Computed values

Task: estimate the HSE06-D3(BJ) on r2SCAN+rVV10 geometries result for a bilayer of PtSSe (Se-Pt-S from the bottom) on SnS2 in AbC BcA stacking (sites lettered from the bottom, anions in capitals, strained to a common lattice) (remark: not checked against measurements; sensitive to the layer spacing, which this method didn't relax).
Answer: stacking energy relative to AbC AbC -3.67 meV per unit cell

Q: What does rev-vdW-DF2 give for a bilayer of SnSSe (S-Sn-Se from the bottom) on HfSe2 in AbC BcA stacking (sites lettered from the bottom, anions in capitals, strained to a common lattice) (remark: not checked against measurements; sensitive to the choice of valence shells)?
A: The stacking energy relative to AbC AbC is 24.30 meV per unit cell and the interlayer distance between facing atomic planes is 3.064 Å.

Task: estimate the r2SCAN+rVV10 result for a parallel bilayer of CdI2-type ZnCl2 on HfS2 with its upper layer shifted 5/12 of the cell's long diagonal from AbC CaB stacking (commensurate cell strained to a common lattice, A/B/C lettering from the lowest plane up, upper case for anions, AbC AbC at a shift of 1/3) (remark: not checked against measurements).
Answer: stacking energy relative to AbC AbC 7.64 meV per unit cell, interlayer distance between facing atomic planes 3.131 Å and change in electrostatic potential from the bottom vacuum to the top vacuum 75.2 mV

Q: What does DFT (LDA) give for the AbC CaB stacking of parallel MgCl2 on SnS2 (stacking sequence read from the bottom up, capital letters denote anions, lattice-matched by strain) (remark: not checked against measurements)?
A: The stacking energy relative to AbC AbC is 43.50 meV per unit cell, the interlayer distance between facing atomic planes is 3.609 Å and the change in electrostatic potential from the bottom vacuum to the top vacuum is 48.6 mV.

Task: estimate the optB86b-vdW result for a bilayer of ZrSSe (S-Zr-Se from the bottom) on HfSe2 in AbC CaB stacking (sites lettered from the bottom, anions in capitals, strained to a common lattice) (remark: not checked against measurements; sensitive to the choice of valence shells).
Answer: stacking energy relative to AbC AbC 81.09 meV per unit cell and interlayer distance between facing atomic planes 3.536 Å

Task: estimate the HSE06-D3(BJ) on r2SCAN+rVV10 geometries result for a PtSSe (Se-Pt-S from the bottom) on HfS2 bilayer in AbC BcA stacking (stacking sequence read from the bottom up, capital letters denote anions, lattice-matched by strain) (remark: not checked against measurements; sensitive to the layer spacing, which this method didn't relax).
Answer: stacking energy relative to AbC AbC 24.03 meV per unit cell

Task: estimate the r2SCAN+rVV10 result for a parallel bilayer of CdI2-type ZnCl2 on PtS2 in AbC CaB stacking (stacking sequence read from the bottom up, capital letters denote anions, lattice-matched by strain) (remark: not checked against measurements).
Answer: stacking energy relative to AbC AbC 57.90 meV per unit cell, interlayer distance between facing atomic planes 3.700 Å and change in electrostatic potential from the bottom vacuum to the top vacuum 58.7 mV

Q: What does rev-vdW-DF2 give for a ZrSSe (S-Zr-Se from the bottom) on SnSe2 bilayer in AbC BcA stacking (stacking sequence read from the bottom up, capital letters denote anions, lattice-matched by strain) (remark: not checked against measurements; sensitive to the choice of valence shells)?
A: The stacking energy relative to AbC AbC is 19.36 meV per unit cell and the interlayer distance between facing atomic planes is 3.087 Å.

Q: What does r2SCAN+rVV10 give for a HfSSe (Se-Hf-S from the bottom) on ZrS2 bilayer in AbC BcA stacking (stacking sequence read from the bottom up, capital letters denote anions, lattice-matched by strain) (remark: not checked against measurements)?
A: The stacking energy relative to AbC AbC is 22.17 meV per unit cell, the interlayer distance between facing atomic planes is 3.203 Å, the change in electrostatic potential from the bottom vacuum to the top vacuum is 84.2 mV, the wavenumber of the rigid-layer shear mode is 11.6 cm^-1, the rigid-layer compressional mode frequency is 32.8 cm^-1 and the interlayer charge transfer (electrons moved from the lower to the upper layer) is -1.08 ×10¹² cm⁻².

Q: What does r2SCAN+rVV10 give for a parallel bilayer of MgCl2 on HfS2 with its upper layer shifted 7/12 of the cell's long diagonal from AbC CaB stacking (sites lettered from the bottom, anions in capitals, strained to a common lattice, AbC AbC is at 1/3) (remark: not checked against measurements)?
A: The stacking energy relative to AbC AbC is 11.25 meV per unit cell, the interlayer distance between facing atomic planes is 3.198 Å and the change in electrostatic potential from the bottom vacuum to the top vacuum is 63.6 mV.

Task: estimate the optB86b-vdW result for the bilayer with PtS2 below and PtSSe above, AbC CaB stacking, PtSSe layered S-Pt-Se from the bottom (stacking sequence read from the bottom up, capital letters denote anions, lattice-matched by strain) (remark: not checked against measurements; sensitive to the choice of valence shells).
Answer: stacking energy relative to AbC AbC 144.04 meV per unit cell and interlayer distance between facing atomic planes 3.598 Å